Simulation summary

We ran PBEsol on Zr2NbMo3 (R-3m) and found that its density of states within about 0.2 eV of the Fermi level is 0.675 states/eV per atom, its shear modulus (Hill average) is 60.51 GPa, its Young's modulus (Hill average) is 163.9 GPa, its elastic constant C11 is 277.5 GPa, its elastic constant C12 is 153.1 GPa and its elastic constant C13 is 138.1 GPa.

We ran HSE06 on Co3Ga2B2 (Cmmm) and found that its density of states within about 0.2 eV of the Fermi level is 0.350 states/eV per atom.

When UPO (P4/nmm) is calculated with AM05+U+SOC (remark: doubtful), the density of states within about 0.2 eV of the Fermi level is 0.449 states/eV per atom.

We ran SCAN on Sc3CoCd (P63/mmc) and found that its density of states within about 0.2 eV of the Fermi level is 1.106 states/eV per atom.

We ran r2SCAN on La4Co2ZnCd2 (Pm) (biaxially strained by +1.5% in the (001) plane) and found that its density of states within about 0.2 eV of the Fermi level is 0.731 states/eV per atom, its energy relative to the unstrained cell is 2.150 meV/atom and its mean in-plane stress, positive in tension is 0.997 GPa.

We ran r2SCAN on LuFeSi (P4/nmm) and found that its density of states within about 0.2 eV of the Fermi level is 0.675 states/eV per atom, its shear modulus (Hill average) is 71.83 GPa, its Young's modulus (Hill average) is 179.0 GPa, its Poisson's ratio (Hill average) is 0.246, its longitudinal speed of sound in a polycrystal is 4.953 km/s and its transverse speed of sound in a polycrystal is 2.875 km/s.

When MgTi3Ru4 (R-3m) ((0001) in-plane biaxial strain of +2%, no out-of-plane cell relaxation) is calculated with PBEsol, the density of states within about 0.2 eV of the Fermi level is 0.689 states/eV per atom, the energy relative to the unstrained cell is 15.59 meV/atom and the mean in-plane stress, positive in tension is 8.377 GPa.

We ran HSE06 on Fe5Ir (Amm2) and found that its density of states within about 0.2 eV of the Fermi level is 0.458 states/eV per atom and its spin polarisation near the Fermi level is -38.12 %.

When MoIr2 (P6/mmm) (lattice parameters set to MoNi2 values) is calculated with HSE06, the density of states within about 0.2 eV of the Fermi level is 0.459 states/eV per atom.

When Rb4NiO4 (C2/m) is calculated with PBEsol, the density of states within about 0.2 eV of the Fermi level is 0.964 states/eV per atom, the spin polarisation near the Fermi level is -99.63 % and the largest spin moment on one atom is 0.839 μB.

We ran SCAN+rVV10 on Fe3Al2B2 (Cmmm) and found that its density of states within about 0.2 eV of the Fermi level is 0.371 states/eV per atom, its spin polarisation near the Fermi level is 52.67 % and its largest spin moment on one atom is 1.347 μB.

When Pt5Ni4Au (P4/mmm) is calculated with LDA, the density of states within about 0.2 eV of the Fermi level is 1.567 states/eV per atom, the spin polarisation near the Fermi level is -12.52 % and the largest spin moment on one atom is 0.415 μB.

We ran LAK on SnSbO4 (I-4m2) (lattice parameters set to SnBiO4 values) and found that its density of states within about 0.2 eV of the Fermi level is 0.199 states/eV per atom.

When GdPd3B (Pm-3m) is calculated with PBEsol+SOC, the density of states within about 0.2 eV of the Fermi level is 0.797 states/eV per atom, the largest spin moment on one atom is 6.730 μB and the largest orbital moment on one atom, in size is 0.085 μB.

When Ta9Ir (C2/m) is calculated with r2SCAN, the density of states within about 0.2 eV of the Fermi level is 0.852 states/eV per atom.

We ran r2SCAN+D3(BJ) on VAs2 (I4/mmm) and found that its density of states within about 0.2 eV of the Fermi level is 0.596 states/eV per atom and its mean Fermi velocity is 5.435 10⁵ m/s.

We ran MVS on Nb2TaSiGe5 (C2) and found that its density of states within about 0.2 eV of the Fermi level is 0.335 states/eV per atom.

When Pd (Fm-3m) (-1.5% biaxial strain in the (111) plane) is calculated with LAK, the density of states within about 0.2 eV of the Fermi level is 2.250 states/eV per atom, the mean Fermi velocity is 2.675 10⁵ m/s, the energy relative to the unstrained cell is 4.248 meV/atom and the mean in-plane stress, positive in tension is -3.015 GPa.

We ran r2SCAN on Ti2Ta5 (R-3m) (+2% uniaxial deformation along [11-20]) and found that its density of states within about 0.2 eV of the Fermi level is 1.587 states/eV per atom, its energy relative to the unstrained cell is 2.472 meV/atom and its uniaxial stress, positive in tension is 2.374 GPa.

When Nb2Ru5Al (Pmmm) (lattice parameters set to Nb2Ru5Co values) is calculated with r2SCAN, the density of states within about 0.2 eV of the Fermi level is 0.884 states/eV per atom.

When ZrRhPdCu (Pmmm) is calculated with OFR2, the density of states within about 0.2 eV of the Fermi level is 0.212 states/eV per atom and the mean Fermi velocity is 3.884 10⁵ m/s.

We ran r2SCAN+SOC on BaAg2Ga3 (P6/mmm) (remark: doubtful) and found that its density of states within about 0.2 eV of the Fermi level is 0.384 states/eV per atom.

When CaYPd4Si2P2 (P4mm) is calculated with SCAN, the density of states within about 0.2 eV of the Fermi level is 0.376 states/eV per atom.

When Co3Fe (P63/mmc) is calculated with PBEsol+SOC, the density of states within about 0.2 eV of the Fermi level is 1.191 states/eV per atom, the largest spin moment on one atom is 2.437 μB and the largest orbital moment on one atom, in size is 0.077 μB.

We ran SG4 on NbNi3Te4 (P-43m) and found that its density of states within about 0.2 eV of the Fermi level is 1.069 states/eV per atom.

When YbScRh2Te2 (P-4m2) (biaxially strained by +1% in the (001) plane) is calculated with PBEsol (remark: doubtful: two programs disagree under PBEsol), the density of states within about 0.2 eV of the Fermi level is 0.580 states/eV per atom and the energy relative to the unstrained cell is 2.314 meV/atom.

When GeBi2Se2Te2 (R-3m) is calculated with mBEEF (remark: doubtful: the average over energy may be far from the value at the Fermi level itself, and can even change the other way), the density of states within about 0.2 eV of the Fermi level is 0.397 states/eV per atom.

We ran r2SCAN on Nb (niobium) (Cccm) and found that its density of states within about 0.2 eV of the Fermi level is 0.977 states/eV per atom.

When AlCo (Pnma) (lattice parameters set to TiCo values) is calculated with r2SCAN, the density of states within about 0.2 eV of the Fermi level is 0.962 states/eV per atom.

We ran PBEsol+SOC on LaFe2C2 (I4/mmm) and found that its density of states within about 0.2 eV of the Fermi level is 0.679 states/eV per atom.

When TaNb4TiC3 (Cm) is calculated with PBEsol, the density of states within about 0.2 eV of the Fermi level is 0.329 states/eV per atom.

When Y2CoWO6 (R-3) (lattice parameters set to Y2CoCrO6 values) is calculated with PBEsol (remark: doubtful), the density of states within about 0.2 eV of the Fermi level is 0.312 states/eV per atom and the spin polarisation near the Fermi level is 48.10 %.